First-principles data

tetragonal RuO₂ (ruthenium oxide) (space group P4₂/mnm), phosphorus interstitial defect, p(P2) = 1 bar, compound formation neglected by PBEsol on rescaled r²SCAN geometries (remark: not checked against measurements; run without spin, though r2SCAN would give the crystal moments) → log10 of the equilibrium concentration of dissolved P in atoms per host atom at 800 °C -2.0
cubic CoAl intermetallic (space group Pm-3m), phosphorus interstitial defect, p(P2) = 1 bar, compound formation neglected by PBEsol on rescaled r²SCAN geometries (remark: not checked against measurements; run without spin, though r2SCAN would give the crystal moments; the small cell strains the interstitial, raising its energy) → log10 of the equilibrium concentration of dissolved P in atoms per host atom at 100 °C -63.2, log10 of the equilibrium concentration of dissolved P in atoms per host atom at 400 °C -36.9, log10 of the equilibrium concentration of dissolved P in atoms per host atom at 800 °C -24.6